crystal, symmetry, method, remark, "E_mix (ref. LaAu4 and LaPt4, both I4/mmm) [meV/atom]"
AuPt3La, Imm2, DFT (r2SCAN), doubtful: the cell and its end members may not have kept one structure, 3.384